{"formula": "antipolar orthorhombic (Pbca) Hf0.5Zr0.5O2 with Ca on 3.12% of the cation sites and compensating vacancies on 1.56% of the O sites", "case": "clamped to the polar phase's (111) plane at 0% biaxial strain, in its own lowest orientation, one quasi-random Zr16Hf15CaO63 cell", "xc": "r2SCAN+rVV10", "V per cation [Å^3]": 33.60, "half the trace of the in-plane stress tensor (tensile positive) [GPa]": 1.2}
{"formula": "wurtzite AlN with Ca on 8.33% of the cation sites and Zr on 8.33% of the cation sites", "case": "(0001) film at 0% biaxial strain, one quasi-random Al40Ca4Zr4N48 cell", "xc": "r2SCAN+rVV10", "V per cation [Å^3]": 22.47, "c/a lattice parameter ratio": 1.574, "⟨u⟩": 0.3866, "half the trace of the in-plane stress tensor (tensile positive) [GPa]": 0.0}
{"formula": "w-Al0.67Sc0.33N:B with B at 16.7% of cation sites", "case": "(0001) film, biaxial strain ε = -1%, one Al24Sc16B8N48 quasirandom cell, lowest-lying unconstrained +P to −P path found, 48 f.u.", "xc": "r2SCAN+rVV10", "transition-state volume per cation [Å^3]": 21.70, "ratio of lattice constants c/a at the transition state": 1.550, "theoretical electronic band gap (at the transition state) [eV]": 2.54}
{"formula": "indium-doped zinc blende GaN, 33.3 at.% on the cation sublattice", "case": "zero stress, one Ga32In16N48 special quasirandom structure (SQS)", "xc": "r2SCAN+rVV10", "V per cation [Å^3]": 25.15}
{"formula": "Pca2₁ ZrO2 with 6.25% Co on cation sites, compensated by vacancies on 3.12% of O sites", "case": "stress-free, single Zr30Co2O62 special quasirandom structure, lowest-barrier path found without constraints for polarization reversal in 32 formula units", "xc": "r2SCAN+rVV10", "transition-state volume per cation [Å^3]": 33.82, "theoretical electronic band gap (at the transition state) [eV]": 2.17}
{"formula": "ZrO2, polar orthorhombic phase (Pca21)", "case": "coherent (nucleation-free) switching with polar-spacer role reversal, (001) film, -3% biaxial strain", "xc": "r2SCAN+rVV10", "transition-state volume per cation [Å^3]": 32.57, "theoretical electronic band gap (at the transition state) [eV]": 4.63}
{"formula": "GaN with 8.33% cation-site Sc doping in the layered-hexagonal (h-BN-type) phase, layers held planar", "case": "epitaxially strained to the (0001) plane of the wurtzite phase at +3% biaxial strain, single Ga44Sc4N48 SQS", "xc": "r2SCAN+rVV10", "V per cation [Å^3]": 22.37, "c/a lattice parameter ratio": 1.435, "half the trace of the in-plane stress tensor (tensile positive) [GPa]": -4.6}
{"formula": "polar orthorhombic HfO2 (space group Pca2_1) with 6.25% of the cations replaced by Y and 6.25% by Ta", "case": "zero pressure, single Hf28Y2Ta2O64 SQS realization, uniform (no nucleation or domain walls) switching via Pbcm with through-plane O displacement past the cations", "xc": "r2SCAN+rVV10", "transition-state volume per cation [Å^3]": 32.53, "theoretical electronic band gap (at the transition state) [eV]": 4.26}
{"formula": "Ce-doped polar orthorhombic HfO2 (Pca2₁) with Ce on 6.25% of cation sites", "case": "(111) film, -3% biaxial strain, Hf30Ce2O64 SQS cell, homogeneous polarization switching via the tetragonal phase", "xc": "r2SCAN+rVV10", "transition-state volume per cation [Å^3]": 33.35, "theoretical electronic band gap (at the transition state) [eV]": 2.63}
{"formula": "antipolar Pbca phase of Hf0.5Zr0.5O2 with 6.25% of anion sites occupied by N and 3.12% of O sites left vacant for charge compensation", "case": "zero stress, one Hf16Zr16O58N4 special quasirandom structure (SQS)", "xc": "r2SCAN+rVV10", "V per cation [Å^3]": 33.38}
{"formula": "La-doped tetragonal (P42/nmc) Hf0.5Zr0.5O2 with La on 6.25% of cation sites and compensating vacancies on 1.56% of O sites", "case": "film constrained in plane to the (001) net of the polar phase, biaxially strained by -2%, own lowest-energy orientation, alloy modeled by one Hf15Zr15La2O63 SQS", "xc": "r2SCAN+rVV10", "V per cation [Å^3]": 33.12, "half the trace of the in-plane stress tensor (tensile positive) [GPa]": -7.9}
{"formula": "GaN (wurtzite), Ca content 8.33% and Hf content 8.33% of cation sites", "case": "stress-free, single Ga40Ca4Hf4N48 special quasirandom structure, lowest-barrier path found without constraints for polarization reversal in 48 formula units", "xc": "r2SCAN+rVV10", "transition-state volume per cation [Å^3]": 24.55, "ratio of lattice constants c/a at the transition state": 1.607, "theoretical electronic band gap (at the transition state) [eV]": 1.99}
{"formula": "polar orthorhombic (Pca21) ZrO2 with Er on 6.25% of the cation sites and compensating vacancies on 1.56% of the O sites", "case": "(111) film at +2% biaxial strain, one quasi-random Zr30Er2O63 cell", "xc": "r2SCAN+rVV10", "V per cation [Å^3]": 34.96, "d_polar, anion average, referenced to fluorite sites [Å]": 0.240, "half the trace of the in-plane stress tensor (tensile positive) [GPa]": 5.8}
{"formula": "Mg/O co-substituted B1-Al0.75Sc0.25N (Mg on 4.17% of cation sites, O on 4.17% of anion sites)", "case": "zero stress, one Al34Sc12Mg2N46O2 special quasirandom structure (SQS)", "xc": "r2SCAN+rVV10", "V per cation [Å^3]": 18.24}
{"formula": "Pca2₁ ZrO2 with 6.25% Gd on cation sites, compensated by vacancies on 1.56% of O sites", "case": "biaxially strained (-1%) (111) film, single Zr30Gd2O63 SQS, coherent polarization reversal by exchange of the polar and nonpolar spacer layers", "xc": "r2SCAN+rVV10", "remark": "4f levels left out", "transition-state volume per cation [Å^3]": 34.07, "theoretical electronic band gap (at the transition state) [eV]": 4.34}
{"formula": "Ti-doped polar orthorhombic ZrO2 (Pca2₁) with Ti on 6.25% of cation sites", "case": "film constrained in plane to the (111) net of the polar phase, biaxially strained by -1%, own lowest-energy orientation, alloy modeled by one Zr30Ti2O64 SQS", "xc": "r2SCAN+rVV10", "V per cation [Å^3]": 33.18, "half the trace of the in-plane stress tensor (tensile positive) [GPa]": -3.9}
{"formula": "ZnO (wurtzite), Li content 4.17% and Ga content 4.17% of cation sites", "case": "stress-free, single Zn44Li2Ga2O48 special quasirandom structure, lowest-barrier path found without constraints for polarization reversal in 48 formula units", "xc": "r2SCAN+rVV10", "transition-state volume per cation [Å^3]": 23.72, "ratio of lattice constants c/a at the transition state": 1.600, "theoretical electronic band gap (at the transition state) [eV]": 1.22}
{"formula": "tetragonal (P42/nmc) ZrO2 with Si on 12.5% of the cation sites", "case": "stress-free, one quasi-random Zr28Si4O64 cell", "xc": "r2SCAN+rVV10", "remark": "the tetragonal cell is distorted, and is tetragonal only on average", "V per cation [Å^3]": 33.36}
{"formula": "Pca2₁ Hf0.5Zr0.5O2 with 12.5% Sc on cation sites, compensated by vacancies on 3.12% of O sites", "case": "(111) film, ε_xx = ε_yy = +2%, single SQS cell (Hf14Zr14Sc4O62)", "xc": "r2SCAN+rVV10", "remark": "the polar phase is strongly distorted", "V per cation [Å^3]": 34.13, "d_polar, anion average, referenced to fluorite sites [Å]": 0.185, "half the trace of the in-plane stress tensor (tensile positive) [GPa]": 5.7}
{"formula": "layered hexagonal (held flat) GaN with In on 16.7% of the cation sites", "case": "stress-free, one quasi-random Ga40In8N48 cell", "xc": "r2SCAN+rVV10", "V per cation [Å^3]": 23.46, "c/a lattice parameter ratio": 1.418}
{"formula": "indium and tantalum co-doped tetragonal-phase Hf0.5Zr0.5O2 (P42/nmc), at 12.5% and 12.5% of cation sites, respectively", "case": "zero stress, one Hf12Zr12In4Ta4O64 special quasirandom structure (SQS)", "xc": "r2SCAN+rVV10", "V per cation [Å^3]": 33.60}
{"formula": "polar orthorhombic (Pca21) HfO2 with Ti on 12.5% of the cation sites", "case": "(001) film at +2% biaxial strain, one quasi-random Hf28Ti4O64 cell", "xc": "r2SCAN+rVV10", "V per cation [Å^3]": 33.59, "d_polar, anion average, referenced to fluorite sites [Å]": 0.228, "half the trace of the in-plane stress tensor (tensile positive) [GPa]": 6.7}
{"formula": "Pca2₁ Hf0.5Zr0.5O2 with 6.25% Sc on cation sites, compensated by vacancies on 1.56% of O sites", "case": "(111) film, ε_xx = ε_yy = 0%, single SQS cell (Hf15Zr15Sc2O63)", "xc": "r2SCAN+rVV10", "V per cation [Å^3]": 33.51, "d_polar, anion average, referenced to fluorite sites [Å]": 0.272, "half the trace of the in-plane stress tensor (tensile positive) [GPa]": 0.1}
{"formula": "AlN (wurtzite), Be content 4.17% and Zr content 4.17% of cation sites", "case": "zero stress, one Al44Be2Zr2N48 special quasirandom structure (SQS)", "xc": "r2SCAN+rVV10", "V per cation [Å^3]": 20.91, "c/a lattice parameter ratio": 1.594, "⟨u⟩": 0.3827}